As1 Li1 S1 Se1 [Pm] / HSE / lowest optical phonon frequency at Γ (imaginary shown as negative) 104.4 cm^-1